Calculated properties

MgAs2O6 (space group P-31m) by hybrid DFT (HSE06) => calculated minimum direct energy gap 5.62 eV, ρ_calc 5.02 g/cm³, decomposition energy (negative if stable) -38 meV/atom
C4H4I2 (space group P-1) by r2SCAN+rVV10 => formation energy 0.17 eV atom⁻¹
calcium molybdate (space group I41/amd) by DFT (r2SCAN) => shear modulus 29 GPa, elastic modulus 79 GPa [experiment: CaMoO4 (I41/a): Young's modulus = 103 GPa; CaMoO4 (tetragonal, I41/a): shear modulus = 40 GPa (single crystal, 298 K, Hill average of single-crystal constants, adiabatic, ultrasonic pulse)]
La2Zr2O5SeS (space group I4mm) by DFT (r2SCAN) => ρ_calc 5.33 g/cm³, decomposition energy (negative if stable) 12 meV/atom, E_coh per atom 6.91 eV atom⁻¹
Mg3CdIn5Ga3S16 (space group P1) by DFT (r2SCAN) => formation energy -0.96 eV atom⁻¹
AgZn2GaTe4 (space group I-42m) by DFT (r2SCAN) => formation energy -0.45 eV atom⁻¹
KY2ThSb2Te2 (space group R-3m) by r2SCAN+rVV10 => ρ_calc 6.00 g/cm³, decomposition energy (negative if stable) 13 meV/atom, E_coh per atom 4.77 eV atom⁻¹, DOS at the Fermi level 0.23 per eV per atom
CaHg3Cd3O6(OH)Cl (space group C2/m), (001) surface by r2SCAN+rVV10 (remark: the crystal distorts in a learned potential) => EA (semi-local DFT) 6.75 eV, ionisation energy I at the semilocal level 7.95 eV